At the r²SCAN+rVV10 level, tetragonal Ba8P5I (space group I-4, no. 82) shows an effective mass of electrons of 0.61 m₀.
According to r²SCAN+rVV10, orthorhombic C7H8O3S (space group P212121, no. 19) has an effective mass of electrons of 6.10 m₀.
According to r²SCAN+rVV10, triclinic KGeSe3 (space group P-1, no. 2) has an effective mass of electrons of 0.63 m₀.
At the DFT (r2SCAN) level, tetragonal Cu3PS4 (copper thiophosphate) (space group I-42m, no. 121) shows an effective mass of electrons of 0.70 m₀.
At the DFT (r2SCAN) level, tetragonal ReKF8 (space group P4/nmm, no. 129) shows an effective mass of electrons of 12.00 m₀.
According to DFT (r2SCAN), monoclinic ScLiRbF5 (space group C2/c, no. 15) has an effective mass of electrons of 5.00 m₀.
At the DFT (r2SCAN) level, orthorhombic K2UO4 (potassium uranate) (space group Pbam, no. 55) shows an effective mass of electrons of 15.00 m₀.
According to DFT (r2SCAN), rhombohedral HfK2Te3O12 (space group R-3m, no. 166) has an effective mass of electrons of 0.43 m₀.
At the DFT (r2SCAN) level, trigonal CsTcS2O8 (space group P-3, no. 147) shows an effective mass of electrons of 11.00 m₀.
According to DFT (r2SCAN), trigonal Ni2TlS3 (space group P-3m1, no. 164) has an effective mass of electrons of 0.53 m₀.
According to DFT (r2SCAN), orthorhombic Ca2BN2Cl (space group Pnma, no. 62) has an effective mass of electrons of 0.46 m₀.
According to r²SCAN+rVV10, monoclinic AcCeNa2Te4 (space group P2/m, no. 10) has an effective mass of electrons of 24.00 m₀.
According to DFT (r2SCAN), orthorhombic NpTlLiS3 (space group Cmcm, no. 63) has an effective mass of electrons of 3.40 m₀.
At the DFT (r2SCAN) level, orthorhombic Bi3TlO4Br2 (space group Amm2, no. 38) shows an effective mass of electrons of 0.37 m₀.
According to DFT (r2SCAN), Zn3(PO4)2 (space group P-1) has an effective mass of electrons of 0.44 m₀.
According to DFT (r2SCAN), Bi2Pd2O7 (space group Fd-3m) has an effective mass of electrons of 4.40 m₀.